DFT results

NbWSi4 in P21/m, (010) surface, 4.6 Å film by PBE => density of states within about 0.2 eV of the Fermi level 0.769 states/eV per atom